Calculated properties

According to r2SCAN meta-GGA, tetragonal InAl₃P₂As₂ (P4̄m2) has an atomic volume of 22.9 Å³/atom.
At the HSE06 hybrid DFT level, monoclinic Sc₆AsP₂S₃ (C2/m) shows an atomic volume of 18.4 Å³/atom.
According to r2SCAN meta-GGA, hexagonal Hf₆PtAl₂ (P6̄2m) (-1% isotropic strain within the (112̄0) plane) has an atomic volume of 19.9 Å³/atom.
At the MACE-MPA-0 (machine-learned potential) level, tetragonal Sc₂Zr₂Cu (I4/mmm) shows an atomic volume of 21.0 Å³/atom.
At the r2SCAN meta-GGA level, monoclinic Ta₃Ge₅As (C2) shows an atomic volume of 16.1 Å³/atom.
At the DFT (PBEsol) level, Ba3Sc4O9 (R-3) (+4.5% biaxial strain in the (11-20) plane) shows an atomic volume of 15.0 Å³/atom.
At the HISS level, InGaNAs (Pmn21) shows an atomic volume of 18.3 Å³/atom.
According to DFT (PBEsol), V3Al (P4/mmm) (-0.8% biaxial strain in the (100) plane) has an atomic volume of 13.4 Å³/atom.
According to HISS, rhombohedral Pb₃Hg₂SSe₄ (R3m) has an atomic volume of 33.9 Å³/atom.
According to vdW-DF2, Pt3TeS3Se2 (P3m1) has an atomic volume of 23.5 Å³/atom.
At the HSE06 hybrid DFT level, tetragonal VCuAl (P4/nmm) shows an atomic volume of 13.3 Å³/atom.
According to PET-OMat-S (machine-learned potential), CaIr2SiP (I4mm) has an atomic volume of 16.4 Å³/atom.